crystal & symmetry & method & remark & Pugh ratio (K/G) & longitudinal wave velocity [km/s] & transverse sound velocity [km/s] & mean sound velocity v$_m$ [km/s] & Θ$_D$ [K] & theoretical minimum κ$_L$ [W/(m·K)] \\
\hline
C4H6Cl4N2Te & P-1 & r2SCAN+rVV10 & - & 1.92 & 2.85 & 1.58 & 1.76 & 210 & 0.54 \\
LaZrPt & P4/nmm, No. 129 & r2SCAN & metallic, and in good metals electrons carry most of the heat & 3.59 & 3.72 & 1.67 & 1.89 & 190 & 0.45 \\
Y$_6$Au$_5$Ga & Immm, No. 71 & r2SCAN & metallic, and in good metals electrons carry most of the heat & 2.60 & 3.78 & 1.91 & 2.14 & 224 & 0.52 \\
ScMoSi & Pnma, No. 62 & r2SCAN & metallic, and in good metals electrons carry most of the heat & 1.63 & 7.03 & 4.09 & 4.53 & 526 & 1.3 \\
Ca2NiC2 & C2/c & r2SCAN & metallic, and in good metals electrons carry most of the heat & 2.72 & 5.53 & 2.74 & 3.08 & 356 & 0.92 \\
V$_5$WCr$_4$ & P4/mmm, No. 123 & r2SCAN & metallic, and in good metals electrons carry most of the heat & 2.29 & 5.36 & 2.82 & 3.15 & 398 & 1.1 \\
trigonal CaInMoF6 & P-31c, no. 163 & r2SCAN+U & - & 3.13 & 3.38 & 1.60 & 1.80 & 203 & 0.52 \\
La$_2$Y$_3$Pt$_2$ & C2/m, No. 12 & r2SCAN & metallic, and in good metals electrons carry most of the heat & 2.05 & 3.24 & 1.76 & 1.96 & 191 & 0.40 \\
cesium monofluorophosphate & Pnma, No. 62 & r2SCAN & - & 2.44 & 3.14 & 1.62 & 1.81 & 195 & 0.47 \\
Cr$_3$CAs & Cmcm, No. 63 & r2SCAN & metallic, and in good metals electrons carry most of the heat & 1.36 & 5.85 & 3.57 & 3.94 & 504 & 1.3 \\
Pd$_2$Ag$_2$Ga$_7$ & C2/m, No. 12 & r2SCAN & metallic, and in good metals electrons carry most of the heat & 3.44 & 3.98 & 1.82 & 2.05 & 240 & 0.65 \\
InSnSb & R3m, No. 160 & r2SCAN+rVV10 & metallic, and in good metals electrons carry most of the heat & 1.94 & 3.15 & 1.74 & 1.94 & 188 & 0.39 \\
Li$_4$Al$_3$Ge$_3$O$_{12}$I & P$\bar{4}$3n, No. 218 & r2SCAN & - & 1.89 & 5.50 & 3.06 & 3.41 & 417 & 1.1 \\
Ta$_4$GaC$_2$ & Cmcm, No. 63 & r2SCAN & metallic, and in good metals electrons carry most of the heat & 2.21 & 5.32 & 2.82 & 3.16 & 393 & 1.1 \\
YAgAl4Ge2 & R-3m & r2SCAN & metallic, and in good metals electrons carry most of the heat & 1.68 & 5.70 & 3.29 & 3.65 & 401 & 0.93 \\
Ba2Gd2Si4O13 & C2/c & r2SCAN & - & 1.78 & 5.45 & 3.09 & 3.43 & 427 & 1.1 \\
TiV2B2 & P4/mbm & r2SCAN & metallic, and in good metals electrons carry most of the heat & 1.31 & 9.26 & 5.70 & 6.29 & 859 & 2.4 \\
InPS4 & P21/c & r2SCAN+rVV10 & - & 1.64 & 3.03 & 1.76 & 1.95 & 201 & 0.43 \\
AgNiRuF$_6$ & P$\bar{3}$1c, No. 163 & r2SCAN+U & - & 3.56 & 3.99 & 1.80 & 2.03 & 251 & 0.72 \\
VMo$_2$CoP$_4$ & P$\bar{3}$m1, No. 164 & r2SCAN & metallic, and in good metals electrons carry most of the heat & 1.43 & 7.44 & 4.48 & 4.95 & 618 & 1.6 \\
SrFeOS & P21/m & r2SCAN & - & 2.37 & 5.13 & 2.67 & 2.98 & 340 & 0.85 \\
VPd$_2$Pt$_8$ & C2/m, No. 12 & r2SCAN & metallic, and in good metals electrons carry most of the heat & 2.97 & 4.37 & 2.11 & 2.37 & 286 & 0.79 \\
Ti$_3$Pd$_4$As$_4$ & I$\bar{4}$2m, No. 121 & r2SCAN & - & 3.90 & 4.91 & 2.15 & 2.43 & 273 & 0.73 \\
Pd$_9$Si$_2$ & Pnma, No. 62 & r2SCAN & metallic, and in good metals electrons carry most of the heat & 4.45 & 4.70 & 1.95 & 2.21 & 269 & 0.80 \\